First-principles data

Task: estimate the r²SCAN+rVV10 result for a Ga dangling bond (backed by two As and one O) near the interface of Al2O3 on cation-terminated In0.5Ga0.5As(001) (0.5 Å into the In0.5Ga0.5As from interface 2, the lower cation-terminated (001) face of In0.5Ga0.5As against Al2O3, total charge 0, reaction: Ga-H + H2O → Ga-OH + H2) (remark: one path at one site in one model; an end point may not be fully relaxed; more than one step, with one saddle converged; not checked against measurements).
Answer: energy of the transition state relative to the neutral passivated site alone and H2O in the gas 0.01 eV

Task: estimate the ωB97M-V/C-PCM//B3LYP-D4 result for the wet-etch step in which aqueous HCl breaks the Ge-O bond of Ge(GeH₃)₃-OH (a cluster representing germanium) (with 3 extra waters treated explicitly, 1 mol L⁻¹ preassembled etchant, direct pathway involving no adduct) (remark: this method missed its lab check).
Answer: Gibbs energy barrier at 25 °C (largest rise from the reactants or any minimum reached first, even off the path) 47.3 kJ/mol and log10 of the Eyring rate per bond in s⁻¹ (25 °C, 1 mol/L of preassociated etchant) 4.5

Task: estimate the r²SCAN+rVV10 result for a 2-atom Ir cluster on bare IrO2(110) (unreacted with the surface) (remark: this method missed its lab check; the thin slab distorts).
Answer: energy of the heaped or upright form less the flat-lying form 2.33 eV

Q: What does PBE0-D3(BJ) give for the gas-phase reaction GaF3(PMe3) → GaF3 + PMe3 (remark: this method missed its lab check)?
A: The bond dissociation enthalpy at 298 K is 166.2 kJ/mol and the reaction entropy at 298 K and 1 bar is 145 J/(mol K).

Task: estimate the r²SCAN+rVV10 result for Gd-doped wurtzite AlN with Gd on 16.7% of cation sites (σ = 0, Al₄₀Gd₈N₄₈ SQS (one configuration), lowest path found for P reversal of 48 f.u., no constraint on the path) (remark: 4f levels left out).
Answer: volume per cation site (at the transition state) 23.36 Å³, c/a ratio (at the transition state) 1.588 and computed band gap (at the transition state) 3.31 eV

Q: What does HSE06-D3(BJ)//r²SCAN+rVV10 give for the reaction Ni(en)* + 2 Cl* → Ni vacancy + NiCl2(en)(g) (en = ethylenediamine) at a top Ni atom (originally bonded to 5 Cl) on NiCl₂ (101̄4) surface (1.44 nm² supercell) (remark: not checked against measurements)?
A: The desorption energy of the etch product is 3.06 eV.

Task: estimate the RPBE ΔSCF on r²SCAN+rVV10 geometries result for an O atom (in C2CoNO3; bonded to C; one of 2 alike) of reacted Co(CO)3(NO) (split into C2CoNO3 (on Rh) and CO (on Rh)) on bare Rh(111) (coverage 1.01 per nm²) (remark: its lab check passed, but had no case like this; other products may be lower).
Answer: core-level O 1s binding energy (from the Fermi level, calibrated to one measured line) 531.11 eV

Task: estimate the r²SCAN-D4//ωB97X-D3(BJ) result for gaseous GeOI (name: iodooxogermanium) (remark: not checked against measurements; probably a little low, as the bonds to iodine come out too short).
Answer: vertical electron affinity 2.87 eV and anion vertical detachment energy 3.51 eV

Q: What does RPBE on r²SCAN+rVV10 geometries give for a shorted capacitor of wurtzite GaN (0001) between Ti-ended TiC(111) electrodes (8 cation planes thick, rock-salt TiC strained to fit the film, abrupt single-domain model) (remark: not checked against measurements; a band edge is near the Fermi level in r2SCAN+rVV10, so carriers may spill into the film)?
A: The out-of-plane electric field in the film (negative if it opposes the polarization) is 4.6 MV/cm.

Q: What does LDA give for a rutile TiO₂ supercell (8 formula units) containing 1 oxygen vacancy and 1 Mg substituting for Ti (lowest-energy config. found, (101) film strained to match RuO₂, s.g. P1, ideal rutile axes, monodomain, 0 K, const. strain) (remark: the same calculation in r2SCAN+rVV10 missed its lab check; for one orientation of the dopants; undoped rutile TiO2 comes out much too soft)?
A: The lowest principal static permittivity is 52.0, the middle principal static permittivity is 61.5 and the highest principal static permittivity is 76.0.

Task: estimate the r²SCAN-D4//PBE0-D3(BJ) result for the gas-phase reaction Hf(CF3)(OMe)3 → Hf(OMe)3 + CF3 (remark: not checked against measurements).
Answer: bond dissociation enthalpy at 298 K 308.5 kJ/mol

Q: What does harmonic transition-state theory on RPBE//rev-vdW-DF2 give for Ta(NH₃)Br₃* → TaBr₃* + NH₃* on TaN(101̄1) (ε phase, N-term.)?
A: The log10 of the forward rate constant in s⁻¹ (200 °C) is 6.5, the log10 of the forward rate constant in s⁻¹ (300 °C) is 7.8, the log10 of the forward rate constant in s⁻¹ (400 °C) is 8.8 and the log10 of the backward rate constant in s⁻¹ (300 °C, per site at unit coverages) is 4.0.

Task: estimate the HSE06 on r²SCAN geometries result for an O atom (bonded to 3 In and 1 Zn; 3.17 Å from the defect) at an O vacancy (charge 0; the missing O was bonded to 3 In and 1 Zn; nearest metals In at 1.8 Å, In at 2.0 Å, Zn at 2.1 Å, In at 2.6 Å and Ga at 3.3 Å) in amorphous In-Ga-Zn oxide (In:Ga:Zn = 2:1:1) (remark: such values missed their lab check; a learned potential made the glass).
Answer: quadrupole coupling C_Q of ¹⁷O 2.39 MHz

Task: estimate the RPBE//rev-vdW-DF2 result for the reaction Mo(PhEt)* → Mo* + PhEt* on Mo(110) precovered with 8.0 O per nm² (1.12 nm² cell, PhEt: ethylbenzene) (remark: only an estimate, as no saddle converged).
Answer: activation barrier from the adsorbed reactant 1.52 eV

Task: estimate the r²SCAN+rVV10 + spin-orbit coupling result for Cl on S's site beside Cl on S's site in the same plane in free-standing monolayer 2H-WS2 (remark: such values missed their lab check).
Answer: transition level above valence band (0/-1) 1.77 eV, transition level below conduction band (0/-1) -0.06 eV and transition level relative to the vacuum level (0/-1) -3.95 eV

Task: estimate the PBE0-D3(BJ)/SMD//B3LYP-D4 with no outer waters result for the reaction of [In(C₃H₄N₂)(H₂O)₅]³⁺ with C₃H₄N₂ in water to yield [In(C₃H₄N₂)₂(H₂O)₄]³⁺ and H₂O (ligand, in any protonation state: pyrazole) (remark: the same calculation in ωB97M-V/SMD missed its lab check; the method's mean absolute error on like measurements is 8.8 log units; a structure keeps a stray imaginary mode).
Answer: log10 of the binding constant at 25 °C 3.6

Task: estimate the RPBE on r²SCAN geometries result for Si on Os's site at the I2 stacking fault on (0001) in Os (P63/mmc) (remark: not checked against measurements; the reference site may not be converged).
Answer: segregation energy (on the site nearest the fault plane, negative if bound) -0.418 eV

Task: estimate the HSE06-D3(BJ)//r²SCAN+rVV10 result for the reaction Si-H* + Hf(NMe2)4 → Si-Hf(NMe2)3* + HNMe2 (Hf(NMe2)4 = tetrakis(dimethylamido)hafnium) on (0001) face of 4H-SiC with a single hydrogen atom on every outermost silicon (surface cell area 0.98 nm²) (remark: r2SCAN+rVV10 missed its lab check on barriers; from a constrained structure, not a true saddle; on the hexagonally stacked one of this polytype's two terraces).
Answer: activation barrier (from the adsorbed state) 0.80 eV and transition-state energy (relative to the separated reactants) 0.00 eV

Task: estimate the HISS result for oxygen vacancy near the a-Al₂O₃/a-In₃GaZn₂O₈ interface (depth in a-Al₂O₃ = 5.2 Å, relative to interface 1) (remark: one site in one model; one charge is only metastable; a nearby site is lower; a lower state of another sort isn't counted; a lower structure may be missing; the same calculation in HSE06 missed its lab check).
Answer: transition level above valence band of amorphous In3GaZn2O8 (+2/+1) 4.59 eV and transition level above valence band of amorphous In3GaZn2O8 (+2/0) 4.21 eV

Q: What does r2SCAN give for interstitial F at the Al₃Sc(111)/Ti-terminated TiN(111) coincidence interface (minimum-energy interstitial site, 1 solute atom/0.87 nm², supercell matching 1:4 surface cells, rotation θ = 0°, ε(TiN) = -3.4%, -3.4%) (remark: not checked against measurements; an idealized interface, with no sites tried inside the TiN)?
A: The segregation energy from an interstitial site in bulk Al3Sc (negative if bound) is -0.73 eV.

Q: What does RPBE//r²SCAN+rVV10 give for the reaction 1/2 H2(g) → H(surface) on H-saturated Si(110) (one H bonded to each top Si atom) after 1.6 H per nm² has been adsorbed (1.25 nm² supercell) (remark: r2SCAN+rVV10 missed its lab check on metals; a rebuilt layer, which a real surface needn't reach)?
A: The mean reaction energy (from zero up to this coverage) is 0.26 eV.

Q: What does ωB97M-V//ωB97X-D3(BJ) give for the dissociative attachment process e + GeHI₃ → H⁻ + GeI₃ in the gas phase (remark: not checked against measurements)?
A: The thermochemical threshold energy at 0 K is 2.19 eV.

Task: estimate the r²SCAN with HSE06 band edges result for an As dopant on an O site in triclinic HfZrO₄ (P1̄) (at the 2i position of the ordered alloy, a site surrounded by 1 Hf, 2 Zr and 1 O atoms at 2.20 Å on average) (remark: an unsure finite-size correction; the host's gap may be too narrow; this method missed its lab check).
Answer: transition level above valence band (+5/+3) 1.82 eV and transition level below conduction band (+5/+3) 3.55 eV

Task: estimate the r²SCAN+rVV10 result for a metal-ferroelectric-metal stack of (111)-oriented Pca2_1 HfO₂ and Si-terminated NiSi₂(111) at zero bias (film thickness 6 cation planes, fluorite-structured NiSi₂ strained in-plane to match the film, atomically sharp interfaces, single-domain state, P measured from cubic fluorite) (remark: the same calculation in HSE06 missed its lab check; the electrode is strained by up to 6.5%).
Answer: electron barrier (interface that the polarization points away from) 1.26 eV, electron barrier (interface that the polarization points toward) 1.74 eV, hole barrier (interface that the polarization points away from) 3.72 eV and hole barrier (interface that the polarization points toward) 3.24 eV